{"compound": "Ru3Pd3Al5Ga", "space_group": "Cmm2", "method": "DFT (r2SCAN)", "volume [Å³ per atom]": 13.7}
{"compound": "CaMg5As4", "space_group": "P-3m1", "method": "SCAN", "remark": "doubtful: it includes the strain energy of another functional's geometry", "formation energy [eV per atom]": -0.90}
{"compound": "HfZrTiO6", "space_group": "I4mm", "method": "r2SCAN+rVV10", "remark": "doubtful: it includes the strain energy of another functional's geometry", "formation energy [eV per atom]": -3.60}
{"compound": "HfZr2Co9", "space_group": "R-3m", "method": "DFT (PBEsol)", "theoretical electronic band gap [eV]": 0.00}
{"compound": "Cd2ZnSSe2", "space_group": "Cmc21", "system": "+1.2% uniaxial strain along [100]", "method": "vdW-DF-cx", "hole effective mass (harmonic mean over directions) [m_e]": 0.286}
{"compound": "tetragonal MgZnO2", "space_group": "#122", "system": "biaxial ε∥ = +0.75%, (001) plane", "method": "DFT (PBEsol)", "lowest zone-center optical phonon frequency (negative if imaginary) [cm⁻¹]": 149.9, "mean high-frequency relative permittivity": 3.768, "directionally averaged long-wavelength refractive index": 1.941}
{"compound": "cubic NpP", "space_group": "#221", "method": "DFT (r2SCAN)", "magnetic moment [Bohr magnetons per atom]": 1.97}
{"compound": "trigonal In2Fe2STe3", "space_group": "#156", "method": "r2SCAN+D3(BJ)", "magnetic moment [Bohr magnetons per atom]": 0.75}
{"compound": "tetragonal MgSn3O4", "space_group": "#99", "method": "rev-vdW-DF2", "remark": "doubtful: the cell is unstable against strain in DFT", "elastic constant C11 [GPa]": 100.7, "elastic constant C12 [GPa]": 75.82, "elastic constant C13 [GPa]": 10.78, "elastic constant C33 [GPa]": 18.78, "elastic constant C44 [GPa]": -7.21}
{"compound": "hexagonal Ti3Ru3Si2Ge", "space_group": "#174", "method": "DFT-LDA", "DOS within ~0.2 eV of EF [states/eV per atom]": 0.681}
{"compound": "trigonal Ti3STe5", "space_group": "#156", "system": "biaxial ε∥ = +3%, (0001) plane", "method": "r2SCAN+D3(BJ)", "length of lattice vector a [Å]": 3.810, "c-axis lattice parameter [Å]": 19.06, "density [g/cm³]": 5.639, "mean nearest-neighbour (NN) spacing [Å]": 2.707, "minimum first-shell distance around Te [Å]": 2.768, "maximum first-shell bond length around tellurium [Å]": 2.829}
{"compound": "δ-Ni2Al3", "method": "DFT (PBEsol)", "volume [Å³ per atom]": 13.5}
{"compound": "Ga6AlPSb6", "space_group": "Imm2", "system": "-3% biaxial strain in the (001) plane, other dimensions held", "method": "hybrid DFT (HSE06)", "mean nearest-neighbour (NN) spacing [Å]": 2.525, "minimum first-shell distance around P [Å]": 2.357, "maximum first-shell bond length around phosphorus [Å]": 2.423}
{"compound": "monoclinic SrPbCu4O6", "space_group": "#12", "system": "-4.5% strain applied along the [100] axis", "method": "DFT (PBEsol)", "E(ε) − E(0) [meV per atom]": 18.84, "σ (uniaxial, tension positive) [GPa]": -10.31}
{"compound": "Al6Se5S", "space_group": "P3m1", "system": "-1.5% biaxial strain in the (0001) plane", "method": "HSE06+D3", "theoretical electronic band gap [eV]": 2.18}
{"compound": "In2Ga4Te5Se", "space_group": "Cm", "method": "PET-MAD-S 1.6+D3(BJ) (machine-learned potential)", "G_VRH [GPa]": 14.62, "VRH Young's modulus [GPa]": 36.62, "VRH Poisson's ratio": 0.253}